Zr2CuGe4 (171) (Cmcm) | DFT-r2SCAN | work function φ: 4.40 eV
SrPd4Ga6 (11-20) (P-6m2) | DFT-r2SCAN | work function φ: 4.04 eV
NbW3Mo2 (Imma), (130) surface | DFT-r2SCAN | work function φ: 4.06 eV
Hf2Ni2P3 (10-1) (C2/m), no spin | DFT-r2SCAN | work function φ: 4.40 eV
LaHf2Ir2 (103) (I4/mmm) | DFT-r2SCAN | work function φ: 3.31 eV
Ta5Mn3 (112) (P4/mmm), no spin | DFT-r2SCAN | work function φ: 3.82 eV
DyZn5 (20-21) (P6/mmm) | DFT-r2SCAN | work function φ: 4.04 eV
Sc2OsZn (Fm-3m), (111) surface | r²SCAN+rVV10 | work function φ: 3.42 eV
Ca4Cu (100) (C2/m) | DFT-r2SCAN | work function φ: 2.90 eV
Fe5B2 (111) (Cmmm) | r²SCAN+rVV10 | work function φ: 5.04 eV
Sc3Zn2Al (131) (Cmmm) | DFT-PBEsol | work function φ: 3.93 eV
Sc6Ni2Pd (011) (Immm), no spin | DFT-r2SCAN | work function φ: 3.59 eV